Calculated properties

r²SCAN+D3(BJ) run on SrMg2AsP (space group Cmmm), 1 + 1 superlattice finished: calculated band gap Eg = 0.91 eV
HSEsol run on orthorhombic MgAsP (space group I212121), SL with (m, n) = (1, 1) finished: calculated band gap Eg = 1.67 eV
PBEsol+DMFT run on tetragonal PdNi3Ge2 (space group P4mm) finished: calculated band gap Eg = 0.00 eV
HSE12s run on orthorhombic Pd4Ag2ZnHg (space group Pmmm), SL with (m, n) = (3, 3) finished: calculated band gap Eg = 0.00 eV
HISS run on hexagonal MnCrB4 (space group P6/mmm), SL with (m, n) = (2, 2) finished: calculated band gap Eg = 0.00 eV
r2SCAN run on tetragonal Mn2Co4AlGe (space group P4/mmm), SL with (m, n) = (1, 1) finished: calculated band gap Eg = 0.00 eV
PBEsol run on La2CoNiCu2Si4 (space group P4mm), 1 + 1 superlattice finished: calculated band gap Eg = 0.00 eV
HSE06 run on Ag2In2SeSTe2 (space group R3m), 1 + 1 superlattice finished: calculated band gap Eg = 0.00 eV
PBEsol run on orthorhombic SnGeO4 (space group Pmma), SL with (m, n) = (2, 2) finished: calculated band gap Eg = 1.26 eV
r²SCAN+D3(BJ) run on Ni3GaTe2, freestanding sheet finished: calculated band gap Eg = 0.00 eV
HSE06 run on tetragonal Hf2Pd2Ni2ZnGa (space group P-4m2), SL with (m, n) = (2, 2) finished: calculated band gap Eg = 0.00 eV
HSE06 run on Rb2MnCl4 (space group I4/mmm) (remark: not the ground state) finished: calculated band gap Eg = 3.92 eV
TASK run on orthorhombic ScCoC2 (space group Amm2) finished: calculated band gap Eg = 0.00 eV
HSE06 run on Zn2GaMg (space group C2/m) finished: calculated band gap Eg = 0.00 eV
rSCAN run on monoclinic Ti2WAl2Ga (space group C2/m) finished: calculated band gap Eg = 0.00 eV
WC run on rutile-type tungsten dioxide finished: calculated band gap Eg = 0.00 eV